Relaxed structures from a DFT study of interstitial F at the Lomer edge dislocation in Ge (Fd-3m)

They can include metastable forms and reference structures, such as a clean host or a free molecule. Learned potentials proposed many of the starting structures, and made any amorphous part.

The defect in the dipole's cell (FGe560, charge -1), relaxed in r2SCAN:
561
Lattice="19.962 -20.1924 -2.0262 19.9653 20.1924 1.9898 0 0 16.0607" pbc="T T T"
Ge 20.047 -18.035 -0.018
Ge 18.167 -16.551 -0.017
Ge 22.151 -16.592 -0.021
Ge 20.488 -12.271 -0.018
Ge 24.501 -12.27 -0.024
Ge 16.585 -12.212 -0.014
Ge 12.657 -12.088 -0.011
Ge 10.644 -10.765 -0.009
Ge 14.66 -10.765 -0.013
Ge 18.557 -10.794 -0.015
Ge 22.497 -10.821 -0.021
Ge 26.568 -10.845 -0.025
Ge 8.647 -6.773 -0.008
Ge 12.642 -6.772 -0.011
Ge 16.518 -6.609 -0.014
Ge 20.394 -6.491 -0.019
Ge 24.431 -6.448 -0.023
Ge 28.561 -6.312 -0.026
Ge 32.657 -6.312 -0.029
Ge 10.643 -5.475 -0.009
Ge 6.783 -5.265 -0.008
Ge 14.506 -5.266 -0.012
Ge 18.353 -5.058 -0.016
Ge 22.333 -5.033 -0.019
Ge 26.4 -4.949 -0.018
Ge 34.817 -4.95 -0.026
Ge 30.608 -4.795 -0.049
Ge 9.399 -1.311 -0.009
Ge 11.891 -1.311 -0.01
Ge 5.637 -0.822 -0.004
Ge 15.652 -0.82 -0.015
Ge 1.606 -0.745 -0.002
Ge 19.684 -0.745 -0.017
Ge 23.728 -0.686 -0.02
Ge 37.491 -0.685 -0.035
Ge 27.832 -0.561 -0.006
Ge 33.387 -0.559 -0.014
F 30.607 -1.69 0.335
Ge 30.611 -3.024 1.747
Ge 19.685 -19.444 1.99
Ge 22.333 -15.157 1.987
Ge 18.354 -15.133 1.99
Ge 20.392 -13.699 1.989
Ge 24.423 -13.738 1.984
Ge 16.516 -13.583 1.995
Ge 10.644 -9.428 1.998
Ge 14.661 -9.425 1.995
Ge 18.558 -9.399 1.992
Ge 22.5 -9.368 1.986
Ge 26.572 -9.34 1.983
Ge 30.608 -9.326 1.98
Ge 8.631 -8.104 2
Ge 12.656 -8.103 1.996
Ge 16.585 -7.98 1.994
Ge 20.487 -7.919 1.99
Ge 24.5 -7.918 1.985
Ge 28.579 -7.819 1.99
Ge 10.644 -4.174 1.998
Ge 6.872 -3.904 2
Ge 14.418 -3.904 1.996
Ge 18.166 -3.64 1.99
Ge 22.14 -3.598 1.988
Ge 26.233 -3.492 1.996
Ge 34.986 -3.492 1.989
Ge 8.873 -2.599 1.998
Ge 12.416 -2.6 1.998
Ge 5.195 -2.219 2.004
Ge 16.094 -2.218 1.993
Ge 20.039 -2.154 1.991
Ge 24.049 -2.11 1.987
Ge 37.167 -2.11 1.972
Ge 28.183 -1.972 2.009
Ge 33.036 -1.971 2.001
Ge 8.275 1.972 2.001
Ge 13.015 1.972 1.995
Ge 4.106 2.113 2.005
Ge 17.185 2.114 1.991
Ge 21.206 2.157 1.988
Ge 25.154 2.218 1.979
Ge 36.064 2.219 1.968
Ge 28.837 2.6 1.977
Ge 32.381 2.598 1.976
Ge 10.644 3.241 1.998
Ge 6.303 3.497 2.001
Ge 14.986 3.496 1.995
Ge 19.101 3.602 1.991
Ge 23.085 3.642 1.988
Ge 26.833 3.902 1.984
Ge 34.383 3.902 1.98
Ge 30.609 4.174 1.982
Ge 8.621 7.831 1.999
Ge 12.671 7.831 1.996
Ge 16.753 7.922 1.993
Ge 20.766 7.921 1.989
Ge 24.668 7.98 1.984
Ge 28.597 8.103 1.982
Ge 10.645 9.341 1.999
Ge 14.684 9.347 1.995
Ge 18.755 9.371 1.992
Ge 22.696 9.4 1.986
Ge 26.593 9.426 1.984
Ge 24.737 13.584 1.984
Ge 16.825 13.744 1.994
Ge 20.86 13.701 1.989
Ge 22.9 15.134 1.987
Ge 18.92 15.16 1.991
Ge 30.608 -4.702 3.866
Ge 20.048 -18.035 3.998
Ge 22.151 -16.591 3.995
Ge 18.172 -16.547 4
Ge 20.488 -12.271 3.997
Ge 24.5 -12.271 3.992
Ge 16.585 -12.212 4.002
Ge 12.657 -12.088 4.004
Ge 10.644 -10.764 4.006
Ge 14.66 -10.765 4.003
Ge 18.557 -10.794 4
Ge 22.497 -10.821 3.993
Ge 26.567 -10.846 3.99
Ge 8.647 -6.773 4.008
Ge 12.641 -6.772 4.004
Ge 16.517 -6.609 4.002
Ge 20.392 -6.492 3.997
Ge 24.424 -6.453 3.995
Ge 28.582 -6.281 3.988
Ge 32.636 -6.282 3.984
Ge 10.643 -5.475 4.006
Ge 6.783 -5.265 4.008
Ge 14.505 -5.266 4.003
Ge 18.352 -5.057 3.998
Ge 22.332 -5.034 3.995
Ge 26.397 -4.964 3.991
Ge 34.819 -4.964 3.984
Ge 9.399 -1.311 4.006
Ge 11.891 -1.311 4.005
Ge 5.637 -0.822 4.012
Ge 15.651 -0.82 4
Ge 1.607 -0.745 4.014
Ge 19.683 -0.745 3.999
Ge 23.721 -0.691 3.996
Ge 37.498 -0.69 3.981
Ge 27.8 -0.549 4
Ge 33.418 -0.549 3.992
Ge 7.865 0.556 4.009
Ge 13.423 0.556 4.002
Ge 3.762 0.695 4.013
Ge 17.526 0.696 3.999
Ge 21.566 0.749 3.996
Ge 25.591 0.833 3.999
Ge 35.627 0.834 3.987
Ge 29.359 1.302 3.982
Ge 31.858 1.301 3.981
Ge 10.645 4.778 4.006
Ge 6.436 4.96 4.009
Ge 14.855 4.959 4.002
Ge 18.92 5.036 3.998
Ge 22.899 5.059 3.995
Ge 26.747 5.265 3.99
Ge 34.471 5.265 3.986
Ge 30.61 5.476 3.988
Ge 8.593 6.311 4.007
Ge 12.696 6.311 4.004
Ge 16.828 6.454 4.001
Ge 20.861 6.494 3.997
Ge 24.736 6.61 3.992
Ge 28.611 6.773 3.99
Ge 32.607 6.774 3.986
Ge 18.755 10.824 4
Ge 22.695 10.795 3.994
Ge 26.593 10.766 3.991
Ge 14.683 10.852 4.004
Ge 24.668 12.213 3.992
Ge 16.753 12.275 4.001
Ge 20.766 12.273 3.996
Ge 12.674 12.373 4.013
Ge 19.115 16.595 3.999
Ge 23.089 16.552 3.995
Ge 21.215 18.038 3.996
Ge 19.681 -19.444 6.005
Ge 22.333 -15.157 6.003
Ge 18.355 -15.131 6.008
Ge 20.392 -13.698 6.004
Ge 24.423 -13.738 5.999
Ge 16.514 -13.584 6.009
Ge 10.644 -9.428 6.013
Ge 14.661 -9.425 6.01
Ge 18.558 -9.399 6.008
Ge 22.498 -9.37 6.002
Ge 26.572 -9.342 5.998
Ge 30.608 -9.326 5.992
Ge 8.631 -8.104 6.015
Ge 12.656 -8.103 6.012
Ge 16.585 -7.98 6.009
Ge 20.487 -7.92 6.005
Ge 24.498 -7.921 6
Ge 28.579 -7.819 5.985
Ge 10.644 -4.173 6.013
Ge 6.87 -3.904 6.015
Ge 14.42 -3.904 6.011
Ge 18.171 -3.64 6.006
Ge 22.155 -3.599 6.002
Ge 26.271 -3.493 5.994
Ge 34.948 -3.493 5.988
Ge 30.609 -3.254 5.95
Ge 8.872 -2.599 6.014
Ge 12.417 -2.6 6.013
Ge 5.192 -2.219 6.019
Ge 16.097 -2.218 6.008
Ge 20.048 -2.154 6.006
Ge 24.07 -2.111 6.002
Ge 37.146 -2.11 5.987
Ge 28.244 -1.967 5.999
Ge 32.973 -1.968 5.992
Ge 8.275 1.972 6.017
Ge 13.015 1.972 6.01
Ge 4.106 2.113 6.021
Ge 17.185 2.114 6.006
Ge 21.206 2.157 6.003
Ge 25.151 2.224 6.005
Ge 36.067 2.225 5.993
Ge 28.838 2.596 5.989
Ge 32.379 2.594 5.989
Ge 10.644 3.241 6.013
Ge 6.303 3.497 6.016
Ge 14.986 3.496 6.01
Ge 19.101 3.602 6.006
Ge 23.081 3.645 6.006
Ge 26.835 3.903 5.997
Ge 34.381 3.903 5.993
Ge 30.609 4.173 5.994
Ge 8.621 7.831 6.014
Ge 12.671 7.831 6.012
Ge 16.753 7.921 6.009
Ge 20.766 7.921 6.004
Ge 24.668 7.981 6
Ge 28.597 8.104 5.998
Ge 10.645 9.341 6.012
Ge 14.685 9.346 6.01
Ge 18.755 9.371 6.007
Ge 22.695 9.4 6.001
Ge 26.593 9.426 5.999
Ge 24.737 13.584 5.999
Ge 16.831 13.739 6.012
Ge 20.861 13.701 6.005
Ge 22.901 15.134 6.002
Ge 18.922 15.159 6.005
Ge 20.045 -18.036 8.013
Ge 22.15 -16.592 8.01
Ge 18.168 -16.55 8.013
Ge 20.488 -12.271 8.013
Ge 24.499 -12.272 8.007
Ge 16.585 -12.212 8.016
Ge 12.657 -12.088 8.019
Ge 10.644 -10.764 8.021
Ge 14.66 -10.765 8.017
Ge 18.557 -10.794 8.015
Ge 22.497 -10.822 8.01
Ge 26.566 -10.848 8.004
Ge 8.647 -6.773 8.023
Ge 12.642 -6.772 8.019
Ge 16.518 -6.609 8.017
Ge 20.394 -6.492 8.012
Ge 24.429 -6.451 8.007
Ge 28.56 -6.304 7.996
Ge 32.657 -6.305 7.993
Ge 10.643 -5.475 8.021
Ge 6.783 -5.265 8.023
Ge 14.506 -5.266 8.019
Ge 18.354 -5.057 8.014
Ge 22.335 -5.033 8.01
Ge 26.4 -4.953 8.004
Ge 34.816 -4.954 7.996
Ge 30.608 -4.765 7.978
Ge 9.399 -1.311 8.021
Ge 11.891 -1.311 8.02
Ge 5.636 -0.822 8.027
Ge 15.653 -0.821 8.015
Ge 1.603 -0.746 8.029
Ge 19.686 -0.746 8.014
Ge 23.728 -0.693 8.01
Ge 37.491 -0.692 7.995
Ge 27.831 -0.557 8.008
Ge 33.387 -0.556 8
Ge 7.864 0.555 8.024
Ge 13.424 0.556 8.017
Ge 3.76 0.694 8.028
Ge 17.529 0.695 8.014
Ge 21.57 0.748 8.011
Ge 25.603 0.824 8.01
Ge 35.615 0.825 7.998
Ge 29.362 1.313 8.002
Ge 31.855 1.312 8.002
Ge 10.645 4.778 8.021
Ge 6.436 4.959 8.024
Ge 14.855 4.959 8.017
Ge 18.92 5.036 8.013
Ge 22.899 5.061 8.012
Ge 26.749 5.265 8.005
Ge 34.469 5.264 8
Ge 30.61 5.473 8.003
Ge 8.593 6.311 8.021
Ge 12.696 6.31 8.019
Ge 16.829 6.454 8.016
Ge 20.861 6.495 8.013
Ge 24.737 6.609 8.007
Ge 28.613 6.772 8.005
Ge 32.605 6.774 8.001
Ge 18.756 10.822 8.016
Ge 22.695 10.795 8.009
Ge 26.593 10.766 8.007
Ge 14.683 10.85 8.018
Ge 24.668 12.213 8.007
Ge 16.755 12.271 8.017
Ge 20.766 12.273 8.012
Ge 12.674 12.373 8.008
Ge 19.1 16.594 8.013
Ge 23.083 16.552 8.011
Ge 21.206 18.038 8.011
Ge 19.681 -19.444 10.021
Ge 22.333 -15.158 10.018
Ge 18.355 -15.132 10.021
Ge 20.392 -13.699 10.019
Ge 24.422 -13.739 10.014
Ge 16.516 -13.583 10.024
Ge 10.644 -9.428 10.029
Ge 14.661 -9.425 10.025
Ge 18.559 -9.399 10.023
Ge 22.5 -9.368 10.016
Ge 26.571 -9.343 10.01
Ge 30.608 -9.331 10.007
Ge 8.631 -8.104 10.03
Ge 12.656 -8.103 10.027
Ge 16.586 -7.98 10.024
Ge 20.487 -7.919 10.02
Ge 24.5 -7.918 10.015
Ge 28.581 -7.823 10.006
Ge 10.644 -4.173 10.029
Ge 6.87 -3.904 10.03
Ge 14.421 -3.904 10.027
Ge 18.172 -3.64 10.021
Ge 22.156 -3.599 10.018
Ge 26.272 -3.494 10.014
Ge 34.946 -3.495 10.007
Ge 30.61 -3.247 9.998
Ge 8.872 -2.598 10.029
Ge 12.417 -2.6 10.028
Ge 5.191 -2.22 10.034
Ge 16.098 -2.219 10.023
Ge 20.049 -2.154 10.021
Ge 24.072 -2.11 10.019
Ge 37.144 -2.11 10.004
Ge 28.242 -1.967 10.017
Ge 32.975 -1.968 10.01
Ge 8.274 1.972 10.032
Ge 13.016 1.971 10.025
Ge 4.104 2.112 10.036
Ge 17.186 2.113 10.021
Ge 21.208 2.156 10.019
Ge 25.157 2.219 10.018
Ge 36.06 2.22 10.007
Ge 28.838 2.599 10.013
Ge 32.38 2.597 10.013
Ge 10.644 3.241 10.028
Ge 6.302 3.496 10.031
Ge 14.986 3.496 10.025
Ge 19.102 3.601 10.021
Ge 23.084 3.642 10.019
Ge 26.835 3.904 10.013
Ge 34.381 3.904 10.009
Ge 30.609 4.174 10.012
Ge 8.621 7.83 10.029
Ge 12.671 7.83 10.026
Ge 16.754 7.92 10.024
Ge 20.766 7.922 10.02
Ge 24.668 7.981 10.014
Ge 28.598 8.103 10.013
Ge 10.645 9.34 10.024
Ge 14.686 9.344 10.024
Ge 18.755 9.37 10.023
Ge 22.696 9.4 10.016
Ge 26.593 9.426 10.014
Ge 24.736 13.584 10.015
Ge 16.827 13.741 10.023
Ge 20.859 13.701 10.02
Ge 22.899 15.134 10.018
Ge 18.918 15.16 10.021
Ge 20.047 -18.036 12.029
Ge 22.15 -16.592 12.025
Ge 18.169 -16.549 12.027
Ge 20.488 -12.272 12.027
Ge 24.5 -12.271 12.021
Ge 16.585 -12.213 12.032
Ge 12.657 -12.089 12.035
Ge 10.644 -10.765 12.036
Ge 14.66 -10.766 12.033
Ge 18.557 -10.794 12.03
Ge 22.497 -10.821 12.024
Ge 26.567 -10.847 12.018
Ge 8.647 -6.773 12.038
Ge 12.642 -6.772 12.034
Ge 16.518 -6.609 12.032
Ge 20.395 -6.491 12.027
Ge 24.429 -6.451 12.023
Ge 28.562 -6.306 12.013
Ge 32.656 -6.306 12.01
Ge 10.643 -5.475 12.036
Ge 6.782 -5.265 12.038
Ge 14.506 -5.266 12.034
Ge 18.354 -5.058 12.029
Ge 22.335 -5.033 12.027
Ge 26.401 -4.955 12.024
Ge 34.815 -4.956 12.016
Ge 30.608 -4.77 12.011
Ge 9.398 -1.311 12.036
Ge 11.891 -1.311 12.036
Ge 5.635 -0.822 12.042
Ge 15.653 -0.821 12.03
Ge 1.603 -0.746 12.044
Ge 19.687 -0.746 12.029
Ge 23.729 -0.693 12.028
Ge 37.49 -0.692 12.013
Ge 27.831 -0.559 12.031
Ge 33.388 -0.558 12.023
Ge 7.864 0.555 12.04
Ge 13.424 0.556 12.033
Ge 3.759 0.694 12.043
Ge 17.529 0.695 12.029
Ge 21.571 0.748 12.027
Ge 25.605 0.825 12.027
Ge 35.614 0.826 12.015
Ge 29.361 1.312 12.024
Ge 31.856 1.312 12.023
Ge 10.645 4.777 12.036
Ge 6.436 4.959 12.039
Ge 14.855 4.959 12.032
Ge 18.92 5.035 12.029
Ge 22.899 5.06 12.025
Ge 26.747 5.266 12.021
Ge 34.471 5.266 12.016
Ge 30.61 5.474 12.021
Ge 8.593 6.31 12.036
Ge 12.696 6.31 12.034
Ge 16.829 6.453 12.031
Ge 20.861 6.494 12.027
Ge 24.736 6.61 12.021
Ge 28.612 6.772 12.02
Ge 32.606 6.773 12.017
Ge 14.684 10.85 12.03
Ge 18.754 10.823 12.03
Ge 22.695 10.795 12.024
Ge 26.593 10.766 12.022
Ge 24.668 12.213 12.022
Ge 16.753 12.274 12.031
Ge 20.765 12.273 12.027
Ge 12.672 12.369 12.029
Ge 19.098 16.594 12.029
Ge 23.082 16.552 12.026
Ge 21.204 18.038 12.026
Ge 19.683 -19.445 14.036
Ge 22.333 -15.157 14.033
Ge 18.354 -15.133 14.036
Ge 20.391 -13.699 14.034
Ge 24.423 -13.738 14.029
Ge 16.515 -13.584 14.04
Ge 10.644 -9.428 14.044
Ge 14.661 -9.425 14.04
Ge 18.558 -9.399 14.038
Ge 22.5 -9.368 14.031
Ge 26.57 -9.343 14.025
Ge 30.608 -9.331 14.024
Ge 8.631 -8.104 14.045
Ge 12.656 -8.103 14.042
Ge 16.585 -7.98 14.039
Ge 20.487 -7.92 14.035
Ge 24.5 -7.918 14.031
Ge 28.578 -7.824 14.024
Ge 10.644 -4.173 14.044
Ge 6.87 -3.904 14.046
Ge 14.42 -3.904 14.042
Ge 18.172 -3.64 14.036
Ge 22.156 -3.598 14.034
Ge 26.275 -3.489 14.03
Ge 34.944 -3.489 14.023
Ge 30.61 -3.24 14.02
Ge 8.872 -2.599 14.044
Ge 12.417 -2.6 14.043
Ge 5.192 -2.219 14.049
Ge 16.097 -2.218 14.038
Ge 20.048 -2.154 14.037
Ge 24.071 -2.111 14.037
Ge 37.145 -2.11 14.021
Ge 28.249 -1.97 14.038
Ge 32.968 -1.97 14.031
Ge 8.275 1.972 14.047
Ge 13.015 1.972 14.04
Ge 17.185 2.114 14.036
Ge 21.207 2.157 14.034
Ge 25.152 2.22 14.035
Ge 36.066 2.222 14.023
Ge 28.834 2.6 14.034
Ge 32.383 2.598 14.033
Ge 10.644 3.241 14.044
Ge 6.303 3.496 14.047
Ge 14.986 3.496 14.04
Ge 19.101 3.601 14.037
Ge 23.083 3.643 14.032
Ge 26.832 3.904 14.027
Ge 34.384 3.904 14.023
Ge 30.609 4.171 14.027
Ge 8.621 7.83 14.044
Ge 12.671 7.83 14.041
Ge 16.754 7.921 14.038
Ge 20.766 7.921 14.034
Ge 24.668 7.98 14.03
Ge 28.597 8.103 14.028
Ge 10.645 9.34 14.042
Ge 14.685 9.346 14.038
Ge 18.755 9.371 14.037
Ge 22.696 9.4 14.031
Ge 26.593 9.425 14.029
Ge 24.736 13.584 14.03
Ge 16.827 13.741 14.039
Ge 20.859 13.702 14.035
Ge 22.899 15.134 14.033
Ge 18.918 15.16 14.037
Ge 4.105 2.113 14.051
Ge 13.423 0.556 16.047
Ge 17.527 0.696 16.044
Ge 21.569 0.748 16.041
Ge 25.613 0.82 16.033
Ge 35.605 0.821 16.021
Ge 29.364 1.304 16.035
Ge 31.854 1.304 16.034
Ge 14.855 4.96 16.047
Ge 18.92 5.036 16.043
Ge 22.899 5.059 16.041
Ge 26.748 5.264 16.036
Ge 34.47 5.264 16.032
Ge 30.61 5.474 16.034
Ge 12.696 6.311 16.05
Ge 16.828 6.454 16.046
Ge 20.861 6.494 16.043
Ge 24.737 6.609 16.037
Ge 28.612 6.771 16.036
Ge 32.606 6.773 16.032
Ge 14.685 10.849 16.046
Ge 18.755 10.824 16.045
Ge 22.695 10.795 16.039
Ge 26.593 10.766 16.037
Ge 24.668 12.212 16.037
Ge 16.754 12.274 16.048
Ge 20.766 12.273 16.042
Ge 12.675 12.368 16.047
Ge 19.099 16.595 16.045
Ge 23.083 16.552 16.041
Ge 21.205 18.038 16.041
Ge 7.865 0.556 16.055
Ge 3.761 0.694 16.058
Ge 10.645 4.778 16.051
Ge 6.436 4.96 16.054
Ge 8.593 6.311 16.052
